Simulation summary

We ran B3LYP-D4/C-PCM with no outer waters on [Mn(C₆H₅O₂)(H₂O)₄]⁺(aq) (octahedral, sextet, ligand bound by 1 phenolic O and 1 phenolic OH, protonated at coordinated phenolic O; ligand, in any protonation state: catecholate) and found that its highest harmonic wavenumber is 3833 cm-1.

We ran B3LYP-D4/C-PCM with no outer waters on [Ba(H₂PO₄)(H₂O)₈]⁺(aq) (capped square antiprismatic, singlet, ligand bound by 1 phosphoryl O, protonated at phosphoryl O ×2; ligand, in any protonation state: phosphate) and found that its highest harmonic wavenumber is 3853 cm-1.